r2SCAN run on ordered ZrAsTe0.5S0.5 (space group Imm2, No. 44) finished: 4d-projected electron count per Zr site in the occupied bands = 2.9, 4s-projected electron count per As site in the occupied bands = 1.6, occupied As 4s band center relative to the Fermi level = -10.71 eV, 4p-projected electron count per As site in the occupied bands = 3.5, occupied As 4p band center relative to the Fermi level = -2.80 eV, 5s-projected electron count per Te site in the occupied bands = 1.7
r2SCAN+U+rVV10 run on monoclinic CoC2O4·2H2O finished: electron effective mass mn* (density of states) = 4.1 m₀, effective DOS Nc (T = 300 K) = 2.1e+20 per cm³, E(next same-spin CB) − E(lowest CB) = 0.06 eV, effective mass (holes) = 13 m₀, mh* (DOS) = 12 m₀, Nv at 300 K = 1.1e+21 per cm³
r2SCAN run on YMoRu (space group Imma) finished: 4d-projected electron count per Y site in the occupied bands = 2.1, occupied Y 4d band center relative to the Fermi level = -1.87 eV, 4d-projected electron count per Mo site in the occupied bands = 5.2, occupied Mo 4d band center relative to the Fermi level = -2.22 eV, 4d-projected electron count per Ru site in the occupied bands = 7.3, occupied Ru 4d band center relative to the Fermi level = -2.27 eV
r2SCAN run on Sr3FeN3 (space group Cmcm, No. 63) finished: electron effective mass mn* (density of states) = 4.7 m₀, effective DOS Nc (T = 300 K) = 2.6e+20 per cm³, E(next same-spin CB) − E(lowest CB) = 0.10 eV, effective mass (holes) = 1.7 m₀, mh* (DOS) = 2.4 m₀, Nv at 300 K = 9.4e+19 per cm³
r2SCAN run on Ta5Nb2W5 (space group C2/m) finished: Drude plasma frequency = 5.90 eV, Fermi velocity vF (rms) = 5.24 ×10⁵ m/s, resistivity–mean free path product (ρλ) = 8.25 ×10⁻¹⁶ Ω m², minimum plasma frequency = 5.62 eV, max. plasma freq. = 6.05 eV, ρ × λ (best axis) = 7.78 ×10⁻¹⁶ Ω m²
r2SCAN+rVV10 shifted to the HSE06 gap run on PtSe2F (space group P-1, No. 2) finished: refractive index n (λ → ∞) = 3.44, ε∞ = 11.9, real refractive index (589 nm) = 4.42, birefringence Δn at long wavelengths = 0.919, birefringence (λ = 589 nm) = 1.174, E_onset (direct absorption, α = 1/μm) = 1.35 eV
HSE06 run on BaCu2GaS4 (space group I-42m, No. 121) finished: maximum absolute local magnetic moment on Cu (atomic-sphere integration) = 0.22 Bohr magnetons
r2SCAN run on Rh3CuZn2 (space group Cmmm, No. 65) finished: magnetization = 0.082 T, spin polarization at the Fermi level = -34 %
r2SCAN+U+rVV10 run on NaMnInCl6 (space group P42nm, No. 102) finished: shortest In–Cl distance = 2.53 angstrom, shortest Mn–Cl distance = 2.54 angstrom, shortest Na–Cl distance = 2.69 angstrom
r2SCAN+rVV10 run on K5AgBi2 (space group R-3m, No. 166) finished: average Bader volume per K atom = 25.9 Å³, average Bader volume per Ag atom = 40.4 Å³, average Bader volume per Bi atom = 67.5 Å³
r2SCAN run on Au7Zn2Ga2 (space group C2/m, No. 12) finished: L* (CIELAB colour) = 86, a* = 0.00, CIELAB b* = 4, C* (CIELAB color) = 4
r2SCAN+rVV10 run on K4RhSbCl12 (space group P4/mmm, No. 123) finished: E_f = -1.6 eV/atom
r2SCAN run on AlAsO4 (space group I41md, No. 109) finished: me* = 0.35 m₀
r2SCAN shifted to the HSE06 gap run on CeTh4O10 (space group R-3m) finished: E_onset (direct absorption, α = 1/μm) = 3.67 eV, computed absorption onset relative to the band gap = 0.13 eV, E_onset (direct absorption, α = 10/μm) = 3.79 eV, α_dir(589 nm) = 0.00 per μm, ideal PCE at 0.5 μm absorber thickness (direct transitions only) = 0.7 %
r2SCAN+rVV10 run on KZnAuSe2 (space group Cmme, No. 67) finished: me* = 0.38 m₀
r2SCAN run on TiPt6Zn (space group P4/mmm) finished: product of resistivity and electron mean free path along the least favourable axis = 11.6 ×10⁻¹⁶ Ω m²
r2SCAN shifted to the HSE06 gap run on ordered Hg0.75Cd0.25F2 (space group Pm-3m, No. 221) finished: refractive index n (λ → ∞) = 1.72, ε∞ = 2.98, real refractive index (589 nm) = 1.75, constringence = 33, E_onset (direct absorption, α = 1/μm) = 4.00 eV, computed absorption onset relative to the band gap = 0.70 eV
r2SCAN run on WNi2Ir2 (space group C2/m, No. 12) finished: average volume per atom = 13 Å3/atom
r2SCAN+rVV10 shifted to the HSE06 gap run on TlInCl2 (space group P4mm, No. 99) finished: E_onset (direct absorption, α = 1/μm) = 2.76 eV, computed absorption onset relative to the band gap = 0.01 eV, E_onset (direct absorption, α = 10/μm) = 2.97 eV, α_dir(589 nm) = 0.00 per μm, ideal PCE at 0.5 μm absorber thickness (direct transitions only) = 7.5 %
r2SCAN run on Ca5Ag2Sb (space group I4/mcm) finished: bulk modulus B = 34 GPa
r2SCAN run on CaRhPd2Ga4 (space group R-3m, No. 166) finished: Pd quadrupolar coupling constant CQ (absolute value) = 17.8 MHz, max. NQR freq. (Pd) = 5.34 MHz
HSE06 run on Sr2TiVO6 (space group C2/m, No. 12) finished: maximum absolute local magnetic moment on V (atomic-sphere integration) = 0.77 Bohr magnetons
r2SCAN run on WMo4Cr (space group P4/mmm, No. 123) finished: ⟨ε2^inter⟩ (800–2500 nm) = 50
r2SCAN run on La3Th2UN6 (space group C2/m, No. 12) finished: DOS at the Fermi level (SOC included) = 0.35 per eV per atom